{"formula": "methylated amorphous SiO2 (a model of SiOCH), with 2.8 Si-CH3 and 1.4 OH per nm², carrying the product of O-H* + RuCp2 → O-Ru(C5H5)* + CpH", "case": "H2 adsorbed, 1.45 nm² supercell", "xc": "transition-state theory on HSE06-D3(BJ)//r²SCAN+rVV10", "remark": "not checked against measurements; one patch of a glass that a learned potential made; the slab may have a lower form", "Arrhenius E_des for intact molecular desorption at 250 °C [eV]": 0.41, "log10(k_des/s⁻¹) for molecular desorption at 150 °C": 10.5, "log10(k_des/s⁻¹) for molecular desorption at 250 °C": 11.4, "log10(k_des/s⁻¹) for molecular desorption at 350 °C": 12.0, "log10(k_des/s⁻¹) for molecular desorption at 450 °C": 12.5}
{"formula": "clean Ru(0001)", "case": "dicobalt hexacarbonyl tert-butylacetylene adsorbed, 1.01 nm² supercell", "xc": "transition-state theory on r²SCAN+rVV10", "remark": "the adsorbed molecule has a nearly broken bond", "Arrhenius E_des for intact molecular desorption at 250 °C [eV]": 7.37, "log10 of the desorption prefactor of the molecularly adsorbed species in s⁻¹ at 250 °C": 23.2, "log10(k_des/s⁻¹) for molecular desorption at 150 °C": -64.7, "log10(k_des/s⁻¹) for molecular desorption at 250 °C": -47.8, "log10(k_des/s⁻¹) for molecular desorption at 350 °C": -36.5, "log10(k_des/s⁻¹) for molecular desorption at 450 °C": -28.3}
{"formula": "amorphous Si3N4, surface groups: 4.3 NH2/nm² + 4.3 NH/nm²", "case": "bis(ethylbenzene)molybdenum adsorbed on a full inhibitor layer of acetylacetone (enol) (bound by Hacac + NH2* → C5H7O2* + NH3; 3.4 per nm²), less one molecule per cell,, 1.16 nm² supercell", "xc": "transition-state theory on HSE06-D3(BJ)//r²SCAN+rVV10", "remark": "not checked against measurements; crowded by its periodic images; one patch of a glass that a learned potential made; the slab has a lower form; with estimated vibrations", "Arrhenius E_des for intact molecular desorption at 250 °C [eV]": 0.78, "log10(k_des/s⁻¹) for molecular desorption at 150 °C": 9.2, "log10(k_des/s⁻¹) for molecular desorption at 250 °C": 11.0, "log10(k_des/s⁻¹) for molecular desorption at 350 °C": 12.2}